First-principles data

Task: estimate the r²SCAN result for a substitutional Mg impurity at the Ga site complexed with a substitutional N impurity at the As site in zincblende GaAs (C3v-symmetric defect, net charge -1).
Answer: mean distance from N to 3 Ga neighbours (for the defect's N, 64-site cell, one k-point) 2.029 Å, bond length Mg-N (at the defect, 64-site cell, one k-point) 2.122 Å and net spin moment 0 μB